{"formula": "fcc iridium", "sg": "Fm-3m, #225", "case": "(001) single crystal, transport along [110], fully diffuse surface scattering (p = 0)", "xc": "r2SCAN + a Boltzmann size-effect model", "resistivity at 295 K for a film thickness of 5 nm [μΩ cm]": 8.36, "resistivity at 295 K for a film thickness of 10 nm [μΩ cm]": 6.59, "resistivity at 295 K for a film thickness of 20 nm [μΩ cm]": 5.60}
{"formula": "a-Al2O3 slab with 7.2 surface OH per nm²", "case": "reaction Mo(MeCp)(CO)2(NO) → Mo(MeCp)(CO)(NO)* + CO (Mo(MeCp)(CO)2(NO) = dicarbonyl(methylcyclopentadienyl)(nitrosyl)molybdenum) at a full inhibitor layer of acetic acid (bound by AcOH + OH* → C2H3O2* + H2O; 5.4 per nm²), less one molecule per cell,, at a gas pressure of 10 Pa, in a 1.11 nm² simulation cell", "xc": "transition-state theory on optB88-vdW//r2SCAN+rVV10", "remark": "not checked against measurements; one patch of a glass that a learned potential made; the reference layer relaxed to a lower form; the slab has a lower form; with estimated vibrations", "decadic logarithm of the rate coefficient in s⁻¹ for reaction out of the adsorbed state at 250 °C": -17.9}
{"formula": "reaction Pt(MeCp)(CH3)* → Pt(CH3)* + (MeCp)* on Pt(111)", "xc": "r2SCAN+rVV10//rev-vdW-DF2", "remark": "this method puts whole depositions too far uphill", "reaction energy with each species adsorbed separately [eV]": -0.19}
{"formula": "amorphous In-Ga-Zn-O (In:Ga:Zn = 1:4:1)", "case": "O atom (neighbours Ga at 1.82 Å (which has 4 O), Ga at 1.85 Å (4 O), Zn at 2.05 Å (5 O); 2.32 Å from the defect) at interstitial H (charge 0; as H on metal; nearest metals Zn at 1.7 Å, Ga at 2.1 Å, Ga at 2.6 Å, Ga at 2.7 Å and Ga at 3.1 Å)", "xc": "HSE06 on r2SCAN geometries", "remark": "a learned potential made the glass; this form is never the stable one in HSE06", "isotropic ¹⁷O hyperfine constant a_iso [MHz]": -39.0, "principal value of A(¹⁷O) with the smallest magnitude [MHz]": -23.5, "intermediate-magnitude principal value of the ¹⁷O hyperfine tensor [MHz]": -23.6, "¹⁷O hyperfine tensor eigenvalue of greatest magnitude [MHz]": -69.8}